Computed values

Crystal; Symmetry; Case; Theory; Remark; Result
wurtzite GaN; P63mc; vacancy of Ga, charge -2, spin 1/2, about Cs symmetry, nucleus: Ga with 4 N at 1.92 to 1.96 Å, 1.92 Å from the atom with the most spin, mean of 2 alike; PBEsol on HSE06 geometries; -; "⁶⁹Ga nuclear quadrupole coupling eQV_zz/h 13.2 MHz; spin-up minus spin-down electron count in the atom's Voronoi cell -0.002 electrons"
α-cristobalite SiO2(101) terminated by 4.9 non-geminal single silanol groups per nm²; -; "reaction O-Hf(C5H5)(NMe2)2* + H2 → O-HfH(C5H5)(NMe2)* + HNMe2 (co-reactant's ligand exchange; following O-H* + HfCp(NMe2)3 → O-Hf(C5H5)(NMe2)2* + HNMe2; the grafted Hf is bonded to one O of the surface), periodic surface cell, 1.63 nm²"; rev-vdW-DF2//r2SCAN+rVV10; "not checked against measurements; other bonds change too"; "reaction energy ΔE, separated reactants → separated products 1.03 eV; reaction energy ΔE, separated reactants → adsorbed products (before desorption) 0.12 eV; product desorption energy 0.91 eV"
fluorine-terminated m-HfO2(-111) with a F surface density of 18.3 nm⁻²; -; reaction Hf* + 4 F* + 4 HCOOH(g) → Hf vacancy + Hf(HCOO)4(g) + 4 HF(g) at a top Hf atom (originally bonded to already come out onto the surface, 6.3 Å from its site, and has 6 F), with surface reconstruction, 1.31 nm² surface cell; ωB97M-V//r2SCAN+rVV10; "r2SCAN+rVV10 missed its lab check on which materials etch; the surface has many rebuilt forms, and lower ones may exist; the surface is metastable, as it has a lower form"; overall reaction energy per removed atom 3.43 eV
gadolinium-doped ZrO2, antipolar orthorhombic phase (Pbca), 6.25% of cation sites doped, 1.56% of oxygen sites vacant as compensation; -; +3% biaxial strain relative to the polar phase's (001) plane, lowest-energy orientation for this phase, one Zr30Gd2O63 SQS cell; DFT (PBEsol); not checked against measurements; ΔE relative to the polar Pca2_1 film -21.2 meV per formula unit
cadmium-doped wurtzite ZnO (25% of cation sites); -; (0001) epitaxial film, +3% biaxial strain, alloy modeled by one Zn36Cd12O48 SQS; r2SCAN meta-GGA; the same calculation in HSE06 missed its lab check; theoretical energy gap (counting any defect levels) 0.86 eV
gas-phase reaction Ru(dmbd)(CO)2 + C6H5OH → RuH(OC6H5)(dmbd)(CO)2; -; "second reactant: a molecular model of a phenolic hydroxyl; surface modeled: an oxidised carbon mask, or a resist; dmbd: 2,3-dimethylbutadiene"; transition-state theory with Eckart tunneling on ωB97M-V//ωB97X-D3(BJ); "not checked against measurements; part of the path wasn't followed, so the barrier may be higher"; "log10 of the per-collision reaction probability at 100 °C in the high-pressure limit -16.0; log10 of the per-collision reaction probability at 200 °C in the high-pressure limit -14.2; log10 of the per-collision reaction probability at 300 °C in the high-pressure limit -12.9; log10 of the per-collision reaction probability at 400 °C in the high-pressure limit -12.0"
otherwise H-covered Si(001)-2×1; -; reaction Br* + H* → HBr(g) (recombinative desorption) at the two atoms of one dimer (Si-Br and Si-H), 2.36 nm² cell; transition-state theory on RPBE//r2SCAN+rVV10; "r2SCAN+rVV10 missed its lab check on barriers; a lower path may exist; the products lie above the transition state"; "log₁₀ of the first-order rate constant for barrier crossing at 400 °C, in s⁻¹ -5.4; log₁₀ of the first-order rate constant for barrier crossing at 600 °C, in s⁻¹ -0.9; log₁₀ of the first-order rate constant for barrier crossing at 800 °C, in s⁻¹ 2.0; log₁₀ of the first-order rate constant for barrier crossing at 1000 °C, in s⁻¹ 4.0"
the sublimation 2 ZnCl2(s) → Zn2Cl4(g); -; framework structure, space group P21/c, 12 formula units per primitive cell; rev-vdW-DF2; this method missed its lab check on differences between like compounds; zero-point energy change on sublimation -3.5 kJ/mol